Computed values

InGaZnO4 (space group P2/m), Ir on Ga's site, Ga and Zn ordered in rows, charge +1, spin 1/2, about Cs symmetry, nucleus: Ir with 5 O at 1.89 to 2.06 Å, part of the defect and with the most spin by r2SCAN on HSE06 geometries (remark: transition-metal guests' couplings missed their lab check; the orbital term is left out, and may be large; the isotropic part lacks core polarization; in a test radical the isotropic part was over 25% off the all-electron value) → axial ¹⁹³Ir hyperfine coupling b (A∥ = a + 2b) -20.9 MHz
alpha-quartz SiO2 (space group P3221), Ga on Si's site next to interstitial H, net spin 0 μB at charge 0 and 1 μB at charge -1 by DD-r2SCAN (remark: it has rearranged away from the named sites; one charge is never the lowest (negative U)) → (0/−) charge transition level above the VBM 9.14 eV, (0/−) charge transition level below the CBM 1.44 eV
Si (elemental silicon) (space group Fd-3m), (111) ISF, under 2% tensile biaxial strain in the plane, repeated every 44 Å by TASK on r2SCAN geometries (remark: not checked against measurements; a shift away from the gap comes only from the repetition) → computed bandgap narrowing -0.026 eV, valence band maximum relative to that of the perfect crystal -0.013 eV, ΔE_c relative to the perfect crystal (positive = higher in energy) 0.013 eV
monoclinic HfO2 (space group P21/c), interstitial Fe, charge +3, 3 unpaired electrons, no free-carrier scattering, 1e20 defects/cm³, averaged over directions by HSE06 (partly with r2SCAN force constants) + T-matrix and Boltzmann transport (remark: the same calculation in r2SCAN missed its lab check on dopants that give free carriers; the defect's scattering is probably a little low; leaves out scattering by the defect's spin or reorientation; the host's anharmonic force constants fit less well than usual) → lattice thermal conductivity at 300 K with defect scattering from force-constant changes only (defect mass neglected) 10.4 W/(m K)
Mo(110) (clean surface), ordered monolayer of the amine C4H11N (R-NH2 → RNH2*, R = butyl), 3.58 molecules per nm², 1 per cell by BEEF-vdW on rev-vdW-DF2 geometries (remark: not checked against measurements) → reaction energy per molecule relative to the uncoated surface and gas-phase molecules (negative = favorable) -0.99 eV, work function of the bare surface 4.79 eV
amorphous In2O3, In atom (bonded to 5 O; 3.92 Å from the defect) at interstitial H (charge +1; as a hydroxyl; nearest metals In at 2.5 Å, In at 2.6 Å, In at 2.9 Å, In at 3.1 Å and In at 3.3 Å) by HSE06 on r2SCAN geometries (remark: such values missed their lab check, which had only other elements; a learned potential made the glass; the structure isn't a minimum in HSE06; the sign means little, as η is near 1) → nuclear quadrupole interaction constant C_Q(¹¹⁵In) 204 MHz
monoclinic gallium sesquioxide, vacant Ga lattice site, octahedral Ga site, charge -3, no free-carrier scattering, averaged over directions by PBEsol (partly with r2SCAN force constants) + T-matrix and Boltzmann transport (remark: the same calculation in r2SCAN missed its lab check on dopants that give free carriers; the defect's scattering is probably a little low; a lower structure may have been missed; this charge state may not be the stable one) → lattice thermal conductivity κ_L (300 K, 1e17 defects/cm³) 17.0 W/(m K), κ_L at 300 K with 1 × 10¹⁸ defects/cm³ 16.9 W/(m K), 300 K lattice thermal conductivity at a defect density of 1E19 cm-3 16.3 W/(m K), phonon thermal conductivity at 300 K and a defect density of 1 × 10²⁰ cm⁻³ 12.6 W/(m K), κ_L at 300 K with 1 × 10²¹ defects/cm³ 6.10 W/(m K)
single Mo adatom on one pseudomorphic layer of Re grown on Ru(0001) by DFT (PBEsol) (remark: the same calculation in r2SCAN+rVV10 missed its lab check on metal adatoms; the added element's arrangement is assumed) → E_ad, free-atom reference (negative for exothermic adsorption) -6.195 eV